{"compound": "Cl/NH-terminated β-Si3N4(0001) (6.0 Cl/nm², 6.0 NH/nm²)", "system": "etch step (*N)2(*NH)SiCl + H2O(g) → (*N)2SiCl(OH)···*NH2 (H2O adding across the Si-N back bond (to *NH)), 1.50 nm² slab model", "method": "RPBE//r2SCAN+rVV10", "remark": "not checked against measurements", "adsorption energy before reaction (negative if bound) [eV]": 0.03, "reaction energy (from the separated reactants to the product, at the best site found) [eV]": 2.18}
{"compound": "beta-gallia", "system": "Pb replacing Ga, 6-fold O-coordinated Ga site, mean distance 2.00 Å, total magnetic moment 0 μB for q = +1 and 1 μB for q = 0", "method": "HSE06", "remark": "one charge is never the lowest (negative U); from an extrapolated curve; such values missed their lab check", "relaxation energy (charge 0, from the geometry of charge +1) [eV]": 1.07, "Huang Rhys factor (charge 0, from the geometry of charge +1)": 26}
{"compound": "indium zinc oxide (amorphous, 2 In per 1 Zn)", "system": "In atom (neighbours O at 2.04, 2.12, 2.14 and 2.36 Å; H at 1.81 Å; nearest metal In at 3.09 Å; 1.81 Å from the defect) at an O vacancy holding one H (charge +1; as H on metal; the missing O was bonded to 3 In; nearest metals In at 2.0 Å, In at 2.3 Å, In at 2.4 Å, In at 3.1 Å and In at 3.2 Å)", "method": "r2SCAN", "remark": "such values missed their lab check, which had only other elements; a learned potential made the glass; the structure isn't a minimum in HSE06", "quadrupole coupling C_Q of ¹¹⁵In [MHz]": -181, "field-gradient asymmetry η": 0.63}
{"compound": "vanadium on Mo's site beside O on Te's site in free-standing monolayer 2H-MoTe2", "method": "dielectric-dependent range-separated hybrid r2SCAN", "remark": "the defect holds the carrier little better than the perfect sheet does; such values missed their lab check", "transition level above valence band (-1/-2) [eV]": 2.10, "transition level below conduction band (-1/-2) [eV]": -0.19, "transition level relative to the vacuum level (-1/-2) [eV]": -3.30}
{"compound": "monoclinic zirconium oxide", "system": "Ga replacing Zr complexed with Ga replacing Zr, charge -1, spin 1/2, about C1 symmetry, nucleus: O with 4 Zr at 2.15 to 2.29 Å, 2.85 Å from the atom with the most spin", "method": "HSE06", "remark": "this charge is never the stable one", "principal ¹⁷O hyperfine value (smallest in size) [MHz]": -0.48, "principal ¹⁷O hyperfine value (middle in size) [MHz]": -0.53, "principal ¹⁷O hyperfine value (largest in size) [MHz]": -9.10, "core-polarization part of the isotropic ¹⁷O hyperfine coupling [MHz]": 2.09}
{"compound": "bare TiN(100) surface", "system": "reacted WCl6 (split into Cl4W (on N and Ti) and 2 × Cl (on Ti)), surface coverage 0.86 nm⁻²", "method": "r2SCAN on r2SCAN+rVV10 geometries", "remark": "other products may be lower", "work function with the adsorbate [eV]": 4.76}
{"compound": "MoSe2 (5L, AbA-BcB-AbA-BcB-CaC)", "system": "anion positions in capital letters, lowest atomic plane first", "method": "optB86b-vdW", "remark": "not checked against measurements; sensitive to the choice of valence shells", "spacing between the facing atomic planes of layers 1 and 2 (from the bottom) [Å]": 3.167, "spacing between the facing atomic planes of layers 2 and 3 (from the bottom) [Å]": 3.169, "spacing between the facing atomic planes of layers 3 and 4 (from the bottom) [Å]": 3.169, "spacing between the facing atomic planes of layers 4 and 5 (from the bottom) [Å]": 3.168}
{"compound": "HfZrO4", "space_group": "Pc", "system": "Au on Hf's site, net spin 0 μB at charge +1 and 1 μB at charge 0", "method": "HSE06", "mass-weighted displacement ΔQ between the charge states (+1/0) [amu^½ Å]": 4.33, "largest displacement of an atom between the charge states (+1/0) [Å]": 0.51}